Calculated properties

Formula  Symmetry  Method  net spin moment [Bohr magnetons per atom]
V₂WS₄Te₂  P3m1, no. 156  r2SCAN+D3(BJ)  0.23